DFT results

single N-for-O substitution in a low-density model of amorphous InGaZnO₄ at 5.53 g/cm³, O site with d(O–Ga) = 1.88 Å and d(O–Zn) = 1.96, 2.03, 2.12 Å in the defect-free cell by DD-PBE0 (remark: a learned potential made the glass; not checked against measurements, and a related check on crystals missed; one site in one model; includes a lasting rearrangement of the glass) -> (-1/+1) CTL below the CBM 1.19 eV, (-1/+1) CTL above the VBM 2.27 eV
O-site N dopant in a-In₂O₃, site: O, original coordination: 4 In (2.12, 2.12, 2.18, 2.25 Å) by HISS (remark: a learned potential made the glass; not checked against measurements, and a related check on crystals missed; a single hole may be bound too weakly; one site in one model) -> (0/+1) CTL below the CBM 0.80 eV, (-1/0) CTL below the CBM 1.37 eV, (0/+1) CTL above the VBM 2.20 eV, (-1/0) CTL above the VBM 1.64 eV